{"formula": "gaseous CoCl2(OMe2)", "case": "name: dichloro(dimethyl ether)cobalt", "xc": "binary-encounter-Bethe (BEB) theory on G0W0 levels//ωB97X-D3(BJ)", "remark": "not checked against measurements", "total ionization cross section at an incident electron energy of 12 eV [Å²]": 0.463, "total ionization cross section at an incident electron energy of 15 eV [Å²]": 2.28, "total ionization cross section at an incident electron energy of 20 eV [Å²]": 5.69, "total ionization cross section at an incident electron energy of 30 eV [Å²]": 10.9, "total ionization cross section at an incident electron energy of 50 eV [Å²]": 15.7, "total ionization cross section at an incident electron energy of 70 eV [Å²]": 17.0}
{"formula": "gaseous MoMeCl5", "case": "name: pentachloro(methyl)molybdenum", "xc": "binary-encounter-Bethe (BEB) theory on G0W0 levels//ωB97X-D3(BJ)", "remark": "not checked against measurements", "total ionization cross section at an incident electron energy of 12 eV [Å²]": 0.719, "total ionization cross section at an incident electron energy of 15 eV [Å²]": 3.99, "total ionization cross section at an incident electron energy of 20 eV [Å²]": 10.4, "total ionization cross section at an incident electron energy of 30 eV [Å²]": 18.6, "total ionization cross section at an incident electron energy of 50 eV [Å²]": 24.8, "total ionization cross section at an incident electron energy of 70 eV [Å²]": 25.8}